Crystal & Space group & System & Theory & Remark & ΔH_f [eV per atom] & experimental value \\
\hline
TaWSe4 & No. 187 & - & rev-vdW-DF2 & - & -0.67 & - \\
Eu2Ni12SiP6 & No. 174 & - & PBE+U & - & -0.67 & - \\
Co2Ni2SiGe3 & Pm & - & r2SCAN & doubtful: it includes the strain energy of another functional's geometry & -0.26 & - \\
PbHg3Zn2S6 & No. 156 & - & PET-MAD-S 1.6 (machine-learned potential) & - & -0.49 & - \\
HfSeTe & - & sheet & optB88-vdW & doubtful: it includes the strain energy of another functional's geometry & -1.11 & - \\
Pb3SnTe4 & No. 123 & - & r2SCAN & - & -0.45 & - \\
Hg6SeTe5 & No. 156 & - & LDA & doubtful: it includes the strain energy of another functional's geometry & -0.11 & - \\
Ta3GeSn2 & No. 156 & - & PBEsol & doubtful: it includes the strain energy of another functional's geometry & 0.40 & - \\
V2NbN3 & No. 187 & - & PBE & - & -1.08 & - \\
MnHgVO4 & No. 63 & - & PBE+U & - & -1.76 & - \\
PbZnBiCl & No. 187 & - & LDA & doubtful: it includes the strain energy of another functional's geometry & -0.33 & - \\
Ga2InB3Sb6 & No. 156 & - & rev-vdW-DF2 & - & 0.31 & - \\
In2AlPSb2 & C2/m & - & PBE & - & 0.03 & - \\
KYHf2O6 & I-42m & - & AM05 & doubtful: it includes the strain energy of another functional's geometry & -3.30 & - \\
Ru4BiP & No. 99 & - & PBEsol & - & 0.22 & - \\
Nb2Si3C5 & No. 156 & - & LDA & doubtful: it includes the strain energy of another functional's geometry & 0.01 & - \\
In2BiBr & Imm2 & - & PET-OMat-S (machine-learned potential) & doubtful: it relaxed to a cell whose proportions differ from the given one's by over 8% & -0.30 & - \\
Sr2HfRuO6 & No. 127 & - & PBE & doubtful: it includes the strain energy of another functional's geometry & -2.50 & - \\
Ag4Sb4Se7S & No. 160 & - & PBEsol & - & -0.18 & - \\
BiSbTe3 & No. 160 & - & MACE-MPA-0 (machine-learned potential) & doubtful: it relaxed to a cell whose proportions differ from the given one's by over 8% & -0.01 & - \\
MnRuCo2Si2 & P-3m1 & - & PET-OMat-S (machine-learned potential) & - & -0.48 & - \\
Ga5P4As & No. 119 & - & LAK & - & -0.56 & - \\
In2Al2SbAs3 & Pm & - & r2SCAN & doubtful: it includes the strain energy of another functional's geometry & -0.42 & - \\
Ru6PdNiSi4 & Pm & - & r2SCAN & doubtful: it includes the strain energy of another functional's geometry & -0.40 & - \\
Ca6BiSiN2 & No. 225 & - & SCAN & - & -0.97 & - \\
HfTi2VSi4 & No. 47 & - & optB86b-vdW & doubtful: it includes the strain energy of another functional's geometry & -0.43 & - \\
NdNiB2 & No. 62 & - & PBE & - & -0.32 & - \\
BaGa2H2 & No. 164 & - & PBE & - & -0.42 & - \\
K2CuAsCl6 & No. 225 & - & revPBE & doubtful: it includes the strain energy of another functional's geometry & -1.05 & - \\
zincblende indium nitride & - & - & LDA & - & -0.17 & InN (P63mc): formation enthalpy -0.0911 eV/atom (298 K) \\
TaSbCl & No. 156 & - & PBE+D3(BJ) & - & -0.43 & - \\
Ga5AlAs6 & No. 8 & - & PET-OMAD-S (machine-learned potential) & - & -0.33 & - \\